Calculated properties

| compound | symmetry | case | theory | remark | theoretical band gap [eV] |
|---|---|---|---|---|---|
| In7AlP8 | Amm2 | - | hybrid DFT (HSE06) | - | 1.68 |
| TiRuO₄ | C2/m, monoclinic | - | vdW-DF2 | - | 0.00 |
| InAl₄As₄Sb | I4̄m2, tetragonal | at 2 GPa | hybrid DFT (HSE06) | - | 1.68 |
| In₃B₃PSb₅ | Pmm2, orthorhombic | - | DFT (PBEsol) | - | 0.00 |
| VCrP | P6̄2m, hexagonal | on the lattice of TiCrP | hybrid DFT (HSE06) | - | 0.00 |
| PbRuO₃ | P2₁/m, monoclinic | at 8 GPa | r2SCANh | - | 0.82 |
| Mo₄W₅ | C2/m, monoclinic | -3% biaxial strain in the (001) plane, other dimensions held | DFT (PBEsol) | - | 0.00 |
| Al₆TeSe₂S₃ | P3m1, trigonal | - | DFT (LDA) | doubtful: the gap is so narrow that the bands may be crossed or inverted | 0.06 |
| CoNi₂Zn | P4/mmm, tetragonal | - | hybrid DFT (HSE06) | - | 0.00 |
| TiMoN₂ | Pmm2, orthorhombic | - | DFT (PBEsol) | - | 0.00 |
| Sc6AlN7 | I4/mmm | at 3 GPa | hybrid DFT (HSE06) | - | 0.95 |
| chalcopyrite CuBSe2 | I-42d | -4.5% biaxial strain in the (001) plane | vdW-DF-cx | - | 1.56 |
| Ga₂Al₂B₃As₇ | R3m, rhombohedral | at 15 GPa | DFT (r2SCAN) | - | 0.31 |
| Ag4CuAuNb2Te8 | I-4m2 | at 3 GPa | revPBE0 | - | 2.27 |
| YSc2Pd3 | P4/mmm | +1.6% biaxial strain in the (001) plane | LAK | - | 0.00 |
| Mg₄CeNdSi₄ | I4/mmm, tetragonal | - | hybrid DFT (HSE06) | - | 0.00 |
| Sc2CuAl3 | P3m1 | on the lattice of Sc2CuGa3 | DFT (LDA) | - | 0.00 |
| Hf₆NO | P3, trigonal | - | OFR2 | - | 0.00 |
| K2SiAsP | Ima2 | -0.8% uniaxial strain along [001] | GLLB-SC | - | 2.65 |
| K₂VCl₃F | Immm, orthorhombic | spins ferromagnetic | hybrid DFT (HSE06) | - | 3.17 |
| SrVF₆ | R3̄m, rhombohedral | no spin | optB88-vdW | - | 0.00 |
| La₆In₂SnGe | F222, orthorhombic | - | rMS-RPBEl | - | 0.00 |
| Cs3Rb3Bi2 | P3m1 | - | DFT (r2SCAN) | - | 0.19 |
| Ti₅Cu₃Ru₂ | P3m1, trigonal | - | hybrid DFT (HSE06) | - | 0.00 |